crystal & case & theory & remark & initial-state zinc 1s core-electron binding energy minus its mean value in the film without defects [eV] & Zn 1s BE shift (initial state only, same atom, defective minus pristine) [eV] \\
\hline
amorphous InGaZnO4 of low density (5.53 g/cm³) & Zn atom (bonded to 4 O; 3.14 Å from the defect) at interstitial H (charge -1; as H on metal; nearest metals Zn at 1.6 Å, Ga at 2.0 Å, Zn at 3.0 Å, Zn at 3.1 Å and In at 3.2 Å) & DFT-r2SCAN & not checked against measurements; a learned potential made the glass; usually not the lowest form at this charge; without the cell's charged background, about 0.2 eV higher per unit of positive charge; with the core hole its sign may differ & -0.39 & -0.34 \\